Task: estimate the r2SCAN meta-GGA result for the (001) surface of MgSi2B12 (Pnma) (ending in MgB6 over Si, from the bulk band edges).
Answer: ionisation energy 5.30 eV

Task: estimate the r2SCAN meta-GGA result for dittmarite-type KMgPO4·H2O(100) surface (O-terminated, with H beneath, from the bulk band edges).
Answer: ionisation energy 6.79 eV

Q: What does r2SCAN meta-GGA give for the (100) surface of Ag3SbS4 (Pmn21) (ending in AgS over AgSbS2, from the bulk band edges)?
A: The ionisation energy is 5.80 eV.

Task: estimate the r2SCAN meta-GGA result for NbTa2O7F(120) surface (No. 65) (O-terminated, with TaO beneath, from the bulk band edges).
Answer: ionisation energy 6.99 eV

Q: What does HSE06 hybrid DFT give for BeSiAsP(001) surface (No. 9) (terminated by half a plane of BeSi, with AsP beneath, from the bulk band edges)?
A: The ionisation energy is 5.19 eV.

Task: estimate the HSE06 hybrid DFT result for the (01-12) surface of Ba3Ga2ZrO8 (P-3m1) (ending in O (out of BaO2) over BaO and Ga, from the bulk band edges).
Answer: ionisation energy 6.15 eV

Q: What does HSE06 hybrid DFT give for Al2BaSe4(011) surface (No. 66) (terminated by 2 Se, with BaAl2 beneath, from the bulk band edges)?
A: The ionisation energy is 6.69 eV.

Q: What does HSE06 hybrid DFT give for double perovskite IrInSr2O6(011) surface (O-terminated, with Sr beneath, from the bulk band edges)?
A: The ionisation energy is 5.39 eV.

Q: What does r2SCAN meta-GGA give for the (110) surface of SiO2 (Cc) (ending in O over Si, from the bulk band edges)?
A: The ionisation energy is 9.78 eV.
When SiO2 (amorphous) is measured, the ionisation energy is 9.4 eV.

Q: What does r2SCAN meta-GGA give for Pd3CaBa2O6(010) surface (No. 69) (terminated by half a plane of Ba, with Ba beneath, from the bulk band edges)?
A: The ionisation energy is 1.88 eV.

Q: What does HSE06 hybrid DFT give for orthorhombic antiperovskite Ba3SiO(001) surface (terminated by 2 Ba, with Ba beneath, from the bulk band edges)?
A: The ionisation energy is 1.78 eV.

Q: What does r2SCAN meta-GGA give for VMg2BiO6(100) surface (No. 62) (O-terminated, with O and V beneath, from the bulk band edges)?
A: The ionisation energy is 8.54 eV.

Q: What does HSE06 hybrid DFT give for the (001) surface of G-La2Si2O7 (P21/c) (ending in 2 O over La and SiO, from the bulk band edges)?
A: The ionisation energy is 7.87 eV.

Q: What does HSE06 hybrid DFT give for NpCs3O2Cl4(001) surface (No. 15) (terminated by half a plane of Cs, with CsOCl beneath, from the bulk band edges)?
A: The ionisation energy is 5.25 eV.

Task: estimate the r2SCAN+rVV10 result for C14H20CoCuN4O12(100) surface (No. 2) (O-terminated, with H and HO beneath, from the bulk band edges).
Answer: ionisation energy 5.26 eV

Task: estimate the HSE06 hybrid DFT result for the (100) surface of BaSrTa2O7 (Immm) (ending in BaSrTa2O7 over BaSrTa2O7, from the bulk band edges).
Answer: ionisation energy 6.24 eV

Task: estimate the HSE06 hybrid DFT result for the (10-1) surface of Ca5CoO6 (C2/m) (ending in Ca5CoO6 over Ca5CoO6, from the bulk band edges).
Answer: ionisation energy 4.60 eV

Task: estimate the HSE06 hybrid DFT result for the (010) surface plane of SrPO3F (strontium monofluorophosphate) (No. 14) (O-terminated, with O beneath, from the bulk band edges).
Answer: ionisation energy 8.57 eV

Task: estimate the HSE06 hybrid DFT result for the (10-10) surface of NiAs-type MgTe (P63/mmc) (ending in Te over 2 Mg, from the bulk band edges).
Answer: ionisation energy 6.09 eV

Task: estimate the r2SCAN+rVV10 result for the (11-1) surface of CdSnSbP (Cc) (ending in half a plane of Sb over Sn, Sb and Sn, from the bulk band edges).
Answer: ionisation energy 4.51 eV

Task: estimate the HSE06 hybrid DFT result for the (0001) surface of As2Te2Se (R-3m) (ending in Te over As, from the bulk band edges).
Answer: ionisation energy 4.94 eV

Q: What does HSE06 hybrid DFT give for the (21-34) surface plane of Ba3WO6 (tribarium tungstate) (No. 148) (Ba-terminated, with Ba2O6 beneath, from the bulk band edges)?
A: The ionisation energy is 5.03 eV.

Task: estimate the r2SCAN meta-GGA result for the (100) surface of AlN (Fm-3m) (ending in AlN over AlN, from the bulk band edges).
Answer: ionisation energy 4.80 eV
Experiment gives AlN (P63mc) an ionisation energy of 9.5 eV (air-exposed epitaxial film, unchanged after sputter and anneal, synchrotron ARUPS).

Task: estimate the HSE06 hybrid DFT result for BiSb3Te6(0001) surface (No. 160) (Te-terminated, with Sb, Te, Sb, Te, Te and Bi beneath, from the bulk band edges).
Answer: ionisation energy 4.91 eV

Q: What does HSE06 hybrid DFT give for NH4SnSO4F(010) surface (No. 14) (SnO-terminated, with SO beneath, from the bulk band edges)?
A: The ionisation energy is 7.03 eV.

Q: What does HSE06 hybrid DFT give for ZnBa2AsN(10-1) surface (No. 11) (As-terminated, with Ba beneath, from the bulk band edges)?
A: The ionisation energy is 3.29 eV.

Q: What does r2SCAN meta-GGA give for ZnLaAsO(10-11) surface (No. 166) (Zn-terminated, with As and O beneath, from the bulk band edges)?
A: The ionisation energy is 3.92 eV.

Task: estimate the HSE06 hybrid DFT result for PtLaO3(100) surface (No. 57) (LaO2-terminated, with O beneath, from the bulk band edges).
Answer: ionisation energy 5.50 eV

Q: What does HSE06 hybrid DFT give for Al3GaO6(10-11) surface (No. 148) (AlO-terminated, with O and AlO beneath, from the bulk band edges)?
A: The ionisation energy is 8.14 eV.

Q: What does r2SCAN meta-GGA give for IrCoMn2Ti2Si2(100) surface (No. 115) (TiMnCoSi-terminated, with TiMnIrSi beneath, from the bulk band edges)?
A: The ionisation energy is 4.25 eV.

Task: estimate the HSE06 hybrid DFT result for the (100) surface of SrLa2O4 (Fd-3m) (ending in half a plane of Sr over 2 O, from the bulk band edges).
Answer: ionisation energy 5.38 eV

Task: estimate the r2SCAN meta-GGA result for the (001) surface plane of SrSc2O4 (strontium scandate) (No. 63) (O-terminated, with Sc beneath, from the bulk band edges).
Answer: ionisation energy 6.07 eV